First-principles data

orthorhombic SSe2Zr [Pnma, no. 62] by HSE06 hybrid DFT -> calculated smallest valence-to-conduction band separation at the same k-point 1.49 eV
monoclinic BaCr2Te4 [P21/m, no. 11] by r2SCAN meta-GGA -> theoretical density 5.43 g/cc, energy above the convex hull of competing phases 25 meV/atom, E_coh 3.49 eV atom⁻¹
monoclinic FO4Sr2V [P21/c, no. 14] by PET-MAD, harmonic, on a structure that the potential relaxed and DFT didn't -> minimum optical mode frequency at Γ from a machine-learning force field (MLFF, imaginary modes negative) 61 cm⁻¹, MLIP highest zone-center phonon frequency without the non-analytical correction 899 cm⁻¹, lowest phonon frequency at cell-doubling wavevectors from a machine-learning potential (negative if imaginary) 24 cm⁻¹, largest imaginary phonon frequency from a machine-learning potential (given as negative, 0 if none) 0 cm⁻¹, maximum phonon frequency (machine-learning potential) 926 cm⁻¹, mean phonon frequency ⟨ω⟩ (MLIP) 320 cm⁻¹
tetragonal Fe2PdY2 [I4/mmm, no. 139] by r2SCAN meta-GGA -> ΔE_f -0.11 eV atom⁻¹